Computed values

Crystal & System & Method & E$_{B}$(O 1s) (E$_{vac}$ = 0, calibrated to one experimental line) [eV] & O 1s binding energy shift relative to O bonded to 2 H in gas-phase H$_{2}$O [eV] \\
\hline
gaseous bis(1-dimethylamino-2-methyl-2-propoxo)germanium (Ge(dmamp)2) & O atom (bonded to C and Ge; O-C 1.41 Å, O-Ge 1.85 Å), isolated molecule & PBEsol ΔSCF on r2SCAN+rVV10 geometries & 535.70 & -4.20 \\